Crystal & System & Method & Remark & Excess stress per surface in the direction of the 5.01 Å cell edge (positive values tensile) [N/m] & Excess in-plane normal force per unit width per face perpendicular to the 5.01 Å cell edge (positive in tension) [N/m] & Magnitude of the excess stress σxy per face (x along the 5.01 Å cell edge) [N/m] \\
\hline
substrate-free HfO2 film with a thickness of 8 cation layers, cut parallel to the (101) plane of the polar Pca21 crystal & polarization along c, chlorine substituted for oxygen 2:1 on both surfaces, 1 O replaced per surface per 36 Å² cell & r2SCAN+rVV10 & not checked against measurements; includes the effect of the field from its faces' net charge; it may have no barrier to the lower form; only metastable & -2.48 & 0.88 & 0.64 \\